First-principles data

- Au8Zn2Sn (C2/m): DFT (PBEsol) formation energy -0.12 eV/atom
- β-RbCuC2: SOGGA11 (remark: doubtful: it relaxed to a cell whose proportions differ from the given one's by over 8%) formation energy 0.32 eV/atom
- Hf3Ti3GeSi2 (P-62m): DFT-LDA formation energy -0.78 eV/atom
- InGa6N7 (R3): MACE-MPA-0+D3(BJ) (machine-learned potential) formation energy -0.53 eV/atom
- TaNb2W4Ti (R-3m): MACE-MPA-0 (machine-learned potential) formation energy -0.05 eV/atom
- Fe3PtSi4 (R3): DFT (PBEsol) formation energy -0.59 eV/atom
- Au5In (P2/m): r2SCAN meta-GGA formation energy -0.09 eV/atom
- Na2CuSbS4 (I-42m): PET-MAD-S 1.6 (machine-learned potential) formation energy -0.67 eV/atom
- Ag7Ga3 (C2/m): DFT (PBEsol) formation energy -0.03 eV/atom
- SnInBiTe4, nanosheet: PET-MAD-S 1.6 (machine-learned potential) formation energy -0.31 eV/atom
- YInPt2O7 (Imma): r2SCAN meta-GGA formation energy -1.76 eV/atom
- Co7Cu (Fm-3m): DFT (PBEsol) formation energy 0.08 eV/atom
- Si5Ge6C (P3m1): DFT-LDA (remark: doubtful: it includes the strain energy of another functional's geometry) formation energy 0.23 eV/atom
- Mg3Pt2In2 (R-3m): r2SCAN meta-GGA formation energy -0.65 eV/atom
- In7GaAs4Bi4 (Pm): SG4 (remark: doubtful: it includes the strain energy of another functional's geometry) formation energy 0.03 eV/atom
- Ag2ZnGeS2Se2 (Fmm2): SevenNet-0 (machine-learned potential) formation energy -0.35 eV/atom
- HfZrAg4 (Immm): r2SCAN meta-GGA formation energy -0.02 eV/atom
- Mg2Au3Ag4 (C2/m): HSE06 hybrid DFT (remark: doubtful: it includes the strain energy of another functional's geometry) formation energy -0.27 eV/atom
- HfRhSn (Pnma): vdW-DF2 (remark: doubtful: it includes the strain energy of another functional's geometry) formation energy -0.34 eV/atom
- PtAu4Cu3 (Pmmm): PET-OMAD-S (machine-learned potential) formation energy -0.04 eV/atom
- NbRuCoPt (Pmmm): r2SCAN meta-GGA formation energy -0.35 eV/atom
- PNS2Cl6 (Immm): rev-vdW-DF2 formation energy -0.41 eV/atom
- SnNi3 (I4/mmm): PET-OMat-S (machine-learned potential) formation energy -0.16 eV/atom [lab value: SnNi3 (LT, P63/mmc): formation enthalpy -93.8 kJ/mol (298 K)]
- C6H18Si2Se (C2/c): r2SCAN+rVV10 formation energy -0.27 eV/atom